Calculated properties

r²SCAN predicts that a neutral V_In center in LaCuIn (P6̄2m) (In-rich) (remark: ends as Cu on In's site beside a vacancy of Cu) has a formation enthalpy of 1.7 eV.